{"compound": "Au6CaLa5", "space_group": "Immm, orthorhombic", "method": "optB88-vdW", "density of states within about 0.4 eV of the Fermi level [states/eV per atom]": 0.868}
{"compound": "MoV3", "space_group": "Fm-3m, cubic", "system": "tungsten dopant on a molybdenum site (W_Mo), substitution level 1/8", "method": "GGA-PBEsol", "density of states within about 0.4 eV of the Fermi level [states/eV per atom]": 1.356}